Ge2Bi2S5, two-dimensional crystal by revTPSS -> electron effective mass 0.15 m₀
B2 CoGa, at 20 GPa by WC -> DOS within ~0.2 eV of EF 0.627 states/eV per atom, average Fermi velocity 2.821 10⁵ m/s
Ge5H10N2Te2 (#15), at 6 GPa by HSE06 -> calculated VBM–CBM gap 2.70 eV
Mo3SSe5 (Cm) by r2SCAN -> calculated VBM–CBM gap 0.97 eV
ScPO4 (Cmcm) by MS1 (remark: doubtful) -> directional harmonic mean hole mass ⟨1/mh*⟩⁻¹ 1.935 m₀
Cu4InSn2Sb (#139) by vdW-DF2 -> volume per atom 23.2 Å3/atom
thortveitite-type indium germanate (#12) by vdW-DF-cx -> calculated direct band gap 1.695 eV; vs experimental value: band gap 4.43 eV
Ta3VO8 (#121) by HSE06 -> magnetization M 0.33 μB/atom
Ti6Si2BC (#12), +2% biaxial strain in the (001) plane, other dimensions held by PBEsol+DMFT -> highest long-lived on-site d-electron moment in the paramagnetic (PM) phase 0.133 μ_B, maximum equal-time d-shell moment 1.601 μ_B, effective mass enhancement 1.155
Y2NOCl (#156) by r2SCAN -> lowest zone-centre optic mode frequency (negative when imaginary) 116.2 1/cm
C9H7As3 (P-1), at 1 GPa by HSE06+D3(BJ) -> calculated direct band gap 1.182 eV
TiV2C2 (R-3m) by RPA@r2SCAN -> enthalpy of formation -0.66 eV per atom
Ba2SrInO (#123) by LAK -> volume per atom 33.2 Å3/atom
V5ZnC2 (Immm) by HSE06 -> DOS within ~0.2 eV of EF 0.348 states/eV per atom
Ca3SeTe2 (#164) by r2SCAN -> directional harmonic mean hole mass ⟨1/mh*⟩⁻¹ 0.385 m₀, polycrystalline shear modulus in the Voigt-Reuss-Hill approximation 28.99 GPa, modulus of elasticity (Hill average) 71.14 GPa, C11 79.54 GPa, C12 22.58 GPa
MgPbZn2Se4 (#121) by r2SCAN -> volume per atom 27.2 Å3/atom